GaPt$_{7}$Ca$_{2}$P$_{3}$ (I$\bar{4}$m2, tetragonal)
functional: r2SCAN+D3(BJ)-ATM+SOC
electronic DOS in a window of about ±0.4 eV centered on the Fermi energy: 0.317 states/eV per atom